Task: estimate the r2SCAN result for Ho3CrB7 (space group Cmcm).
Answer: average Ho Bader charge 1.55 e, average Cr Bader charge 0.91 e and average B Bader charge -0.79 e

Task: estimate the r2SCAN+U result for ZnVO3 (space group P-1).
Answer: average Zn Bader charge 1.38 e, average V Bader charge 2.20 e and average O Bader charge -1.19 e